Calculated properties

Within r²SCAN, Si: silicon with 3 B added and 4 Si removed, in charge state −2, structure dbeac6 is found to have a relative energy (starting structure = 0) of -2.83 eV.